{"compound": "Li", "space_group": "No. 139", "method": "BLYP", "calculated Eg [eV]": 0.00, "measured": "Li (bcc, Im-3m): band gap 0 eV (a metal, no gap)"}